DFT results

LiNbO3 in C2/m by r2SCAN (remark: doubtful: it includes the strain energy of another functional's geometry) => energy relative to the R3c structure 67.73 meV/atom
MgCdCu4Si2Se8 in Pm, under biaxial strain of +1% in the (001) plane by PBEsol => longest distance from Cd to its first shell of neighbours 2.679 Å, strain normal to the (001) plane -0.974 %
Hg2BrI in I4mm by r2SCAN => mean electron effective mass 0.29 electron masses
cubic SRO in Pm-3m, at 12 GPa by PBEsol (remark: not the ground state) => calculated band gap 0.00 eV [observed: SrRuO3 (phase not stated) at ambient pressure: band gap 0 eV (metallic, no gap)]
fluorite-type terbium dihydride by PBEsol (remark: not the ground state; doubtful: the cells may differ in a second way, such as a distortion that only some of them made, so their differences needn't come from the stated change) => density of states within about 0.2 eV of the Fermi level 3.266 states/eV per atom
HfW2TiSi4 in Pm by SevenNet-0 (machine-learned potential) (remark: without LO-TO splitting) => highest zone-center phonon frequency 397 cm⁻¹
rubidium in Im-3m by rev-vdW-DF2 => bulk modulus 5 GPa [observed: bulk modulus 2.6 GPa (cubic, 298 K)]
tetragonal CoFe, at 7.5 GPa by PBE => density of states within about 0.2 eV of the Fermi level 0.735 states/eV per atom, spin polarisation near the Fermi level -64.05 %, largest spin moment on one atom 2.706 μB, enthalpy relative to the CsCl type structure 0.190 meV/atom [observed: Fe0.5Co0.5 (B2, Pm-3m) at ambient pressure: ordered moment 3 μB (for Fe, ordered alloy, approximate value, polarised neutron diffraction)]